Computed values

[r²SCAN] MnLaN3 in C2/m: mean Mn spin magnetic moment including the spin polarization it induces = 2.52 Bohr magnetons
[HSE06] Gd2TeO6 in P212121: calculated energy band gap = 5.10 eV
[r²SCAN] V2Pd8Pt in C2/m: n(V 3d) per atom summed over filled states = 3.7, centre of gravity of the occupied V 3d states with respect to the Fermi energy = -2.13 eV, n(Pd 4d) per atom summed over filled states = 9.3, centre of gravity of the occupied Pd 4d states with respect to the Fermi energy = -3.09 eV, n(Pt 5d) per atom summed over filled states = 9.0, centre of gravity of the occupied Pt 5d states with respect to the Fermi energy = -2.87 eV
[r²SCAN] Ga3Ni12Fe in P4/mmm: N(E_F) = 0.49 per eV per atom
[r²SCAN] ZrNb3In2C2 in P3m1: nearest-neighbour bond length d(Nb–C) = 2.20 Å, nearest-neighbour bond length d(Zr–C) = 2.27 Å, nearest-neighbour bond length d(Nb–In) = 3.04 Å
[HSE06] MgMo2O7 in P21/c: calculated minimum vertical gap between the valence and conduction bands = 5.11 eV, calculated E_gap with SO coupling = 5.11 eV
[r²SCAN+rVV10] Ra(OH)Br·2H2O in P4/nmm: average partial charge on radium by Bader partitioning = 1.65 e, average partial charge on oxygen by Bader partitioning = -1.32 e, average partial charge on hydrogen by Bader partitioning = 0.62 e, average partial charge on bromine by Bader partitioning = -0.80 e
[r²SCAN] ZrTi2Ta in P4/mmm: magnitude of e²qQ/h at the Ti site = 4.85 MHz, max. NQR freq. (Ti) = 1.04 MHz, V_zz(Ta) = 14.4 ×10²¹ V/m², (V_xx − V_yy)/V_zz at the Ta site = 0.00, magnitude of e²qQ/h at the Ta site = 1104 MHz, max. NQR freq. (Ta) = 237 MHz
[r²SCAN+U] VBaOF4 in Pca21: electron density-of-states effective mass = 7.9 mₑ, CB effective density of states at 300 K = 5.5e+20 cm^-3, energy difference from the first conduction band to the next with the same spin = 0.00 eV, energy of the opposite-spin conduction band minimum above the CBM = 0.82 eV, density of states effective mass of holes = 21 mₑ, hole effective density of states (Nv) at 300 K = 2.4e+21 cm^-3
[r²SCAN] AuPtLa in Pmma: interband ε_2 at 0.5 eV = 44, interband ε_2 at 0.75 eV = 37, interband ε_2 at 1 eV = 33, interband ε_2 at 1.25 eV = 27, interband ε_2 at 1.5 eV = 21, interband ε_2 at 2 eV = 13
[r²SCAN] WBa3O5Cl2 in Cmcm: V_zz(W) = 38.6 ×10²¹ V/m², (V_xx − V_yy)/V_zz at the W site = 0.04
[r²SCAN] ZnPtMg in Amm2: nearest-neighbour bond length d(Pt–Zn) = 2.66 Å, nearest-neighbour bond length d(Mg–Zn) = 2.70 Å, nearest-neighbour bond length d(Mg–Pt) = 2.71 Å
[HSE06] CuC3NH4I in P-1: calculated minimum vertical gap between the valence and conduction bands = 2.40 eV, calculated E_gap with SO coupling = 1.92 eV, calculated SOC-corrected minimum direct gap = 2.29 eV
[r²SCAN] Ag2GeO3 in P212121: V_zz(Ge) = -6.85 ×10²¹ V/m², (V_xx − V_yy)/V_zz at the Ge site = 0.83, magnitude of e²qQ/h at the Ge site = 32.5 MHz, max. NQR freq. (Ge) = 5.09 MHz
[r²SCAN] Au9Ag2Cu in P4/mmm: L* = 84, a* (CIELAB colour) = 10, CIE 1976 b* coordinate = 21, CIELAB chroma C* = 23
[r²SCAN] Pd8GeTe2 in C2/m: spectral reflectance R(λ) at 450 nm = 45 %, spectral reflectance R(λ) at 550 nm = 53 %, spectral reflectance R(λ) at 633 nm = 56 %, spectral reflectance R(λ) at 650 nm = 57 %
[HSE06] U2RbSe5 in Immm: calculated energy band gap = 0.00 eV
[r²SCAN] AuPt3Ba6 in P21/m: mean Bader basin volume V_Bader of Ba = 33.0 Å3, mean Bader basin volume V_Bader of Pt = 44.0 Å3, mean Bader basin volume V_Bader of Au = 46.0 Å3
[r²SCAN] CaIr2B2 in Fddd: n(Ir 5d) per atom summed over filled states = 8.0, centre of gravity of the occupied Ir 5d states with respect to the Fermi energy = -3.84 eV, n(B 2p) per atom summed over filled states = 2.6, centre of gravity of the occupied B 2p states with respect to the Fermi energy = -4.32 eV
[r²SCAN shifted to the HSE06 gap] VPbRbO5 in C2/c: long-wavelength refractive index = 2.06, electronic contribution to the dielectric constant = 4.23, n at 589 nm = 2.15, Δn(λ → ∞) = 0.129, birefringence (λ = 589 nm) = 0.153, direct absorption onset at α = 1 μm⁻¹ = 2.73 eV
[r²SCAN] Hf2BSb in P63/mmc: interband ε_2 at 3 eV = 10, interband ε_2 at 5 eV = 11
[HSE06] Cs2PaMo3O12 in R-3m: calculated energy gap for one spin direction = 2.87 eV
[r²SCAN+rVV10] Sn2La6AsTe3 in C2/m: calculated energy band gap = 0.00 eV
[r²SCAN] delafossite AlCuO2 in R-3m: K/G = 2.13, longitudinal speed of sound = 7.72 km/s, S-wave velocity V_S = 4.15 km/s, average sound speed v_avg = 4.63 km/s, Debye temperature = 643 K, minimum phonon thermal conductivity = 1.9 W/(m·K)
[r²SCAN] ordered Ba0.8Sr0.2 in I4/m: nearest-neighbour bond length d(Ba–Sr) = 4.35 Å
[r²SCAN] Fe2Tl3S4 in Pnma: mean-field ordering temperature = 1020 K, Θ_CW = -520 K, highest magnon speed = 42 km/s, lowest spin-wave speed c_min = 9.2 km/s
[r²SCAN] Tl2Rh2US6 in C2/m: V_zz(Tl) = -14.9 ×10²¹ V/m², (V_xx − V_yy)/V_zz at the Tl site = 0.16, V_zz(Rh) = -1.36 ×10²¹ V/m², (V_xx − V_yy)/V_zz at the Rh site = 0.92
[r²SCAN+rVV10] SnNa2HBr5 in Cmc21: V/N = 26.9 Å3/atom
[r²SCAN] Zn9Co2Ca in I41/amd: E_f = -0.13 eV atom⁻¹
[r²SCAN] Pt4Pd3Rh in I4/mmm: mean Rh spin magnetic moment including the spin polarization it induces = 0.85 Bohr magnetons, mean Pt spin magnetic moment including the spin polarization it induces = 0.29 Bohr magnetons
[r²SCAN] Au2CuCa2 in Immm: width of the hyperbolic region = 0.00 eV, absorptive part ε_2 of the interband dielectric function averaged from 800 to 2500 nm = 33
[r²SCAN] ZrTiFe2 in Fm-3m: m(Zr) = -0.49 Bohr magnetons, m(Ti) = -1.07 Bohr magnetons, m(Fe) = 2.03 Bohr magnetons